| crystal | space group | case | method | result |
|---|---|---|---|---|
| Au4Cu5 | I4/mmm, tetragonal | - | LDA | DOS within ~0.4 eV of EF 0.273 states/eV per atom |
| CoCu2Al4 | R-3m | - | SCAN+rVV10 | DOS within ~0.4 eV of EF 0.384 states/eV per atom; degree of spin polarisation around EF -19.88 %; highest spin magnetic moment among all atomic sites 0.986 μB |
| rhombohedral Sb | R-3m, rhombohedral | substitutional Pd dopant, 1 in 32 | r²SCAN | DOS within ~0.4 eV of EF 0.289 states/eV per atom |
| Ti2V2GeSi | P4mm, tetragonal | Nb-on-vanadium substitution, 1 in 8 | LDA | DOS within ~0.4 eV of EF 0.606 states/eV per atom |
| TaWGe | P31m | - | rev-vdW-DF2 | DOS within ~0.4 eV of EF 0.422 states/eV per atom |
| MnFe5Co6 | Immm, orthorhombic | - | r2SCAN+rVV10 | DOS within ~0.4 eV of EF 0.259 states/eV per atom; degree of spin polarisation around EF 5.89 %; highest spin magnetic moment among all atomic sites 3.441 μB |
| ScHfZr2N4 | P2/m, monoclinic | neutral Hf-on-Sc antisite, 32-atom cell | GGA-PBEsol | DOS within ~0.4 eV of EF 0.283 states/eV per atom |
| IrNiSe4 | C2/m, monoclinic | - | HSE03 | DOS within ~0.4 eV of EF 0.320 states/eV per atom |
| HfZr3N4 | P-6m2, hexagonal | neutral vacant N site (next to 6 Zr), 32-atom cell | LDA | DOS within ~0.4 eV of EF 0.314 states/eV per atom |
| BaRuIn3 | Pm-3m, cubic | - | GGA-PBEsol | DOS within ~0.4 eV of EF 0.517 states/eV per atom |
| Ba2Zn6Sn3 | P31m, trigonal | - | GGA-PBEsol | DOS within ~0.4 eV of EF 0.282 states/eV per atom |
| Ta2W5MoN8 | P1, triclinic | - | MS0 | DOS within ~0.4 eV of EF 0.432 states/eV per atom |
| cubic Ti2C | - | As-on-Ti substitution, 1 in 32 | mBEEF | DOS within ~0.4 eV of EF 0.560 states/eV per atom |
| Sn3Ge2 | I-4m2, tetragonal | - | GAM | DOS within ~0.4 eV of EF 0.071 states/eV per atom |
| Sr2Pt3Al4Ge | P-4m2, tetragonal | In-on-Ge substitution, 1 in 4 | HSE | DOS within ~0.4 eV of EF 0.409 states/eV per atom |
| Ga12Al6O2N13As3 | Cm, monoclinic | close pair | HSEsol | DOS within ~0.4 eV of EF 0.063 states/eV per atom |